Al2S3 (R-3c), neutral S vacancy, 40-atom cell by r2SCAN+D4 => computed widest band gap in the vicinity of the Fermi level 2.361 eV, computed occupied-unoccupied gap 2.361 eV; vs expt.: undoped Al2S3 (wurtzite): band gap = 4.1 eV (298 K)
Sr4SSe3 (R-3m) by SCAN => computed widest band gap in the vicinity of the Fermi level 2.673 eV, computed occupied-unoccupied gap 2.673 eV
SnS2 (I4_1/amd), tin-site aluminum, 1 of 8 replaced by r2SCAN+rVV10 => computed widest band gap in the vicinity of the Fermi level 1.241 eV, computed occupied-unoccupied gap 0.000 eV; vs expt.: undoped SnS2 (P-3m1): band gap = 2.2 eV (298 K, direct)
ZnSe2O5 (Pbcn), neutral oxygen vacancy (site 2 of 3), supercell size: 32 atoms by HSE06@PBE => computed widest band gap in the vicinity of the Fermi level 2.827 eV, computed occupied-unoccupied gap 2.827 eV
Cd4SSeTe2 (R3m) by LAK => computed widest band gap in the vicinity of the Fermi level 0.675 eV, computed occupied-unoccupied gap 0.675 eV
In2Ga2AlP5 (Cm) by HSE06@PBE => computed widest band gap in the vicinity of the Fermi level 2.115 eV, computed occupied-unoccupied gap 2.115 eV
Pb3Sn2S4Se (Cm) by DFT-r2SCAN => computed widest band gap in the vicinity of the Fermi level 0.388 eV, computed occupied-unoccupied gap 0.388 eV
Bi2Sb2STe5 (P1), neutral Te vacancy (site 5 of 5), 30-atom cell by DFT-PBE => computed widest band gap in the vicinity of the Fermi level 0.269 eV, computed occupied-unoccupied gap 0.269 eV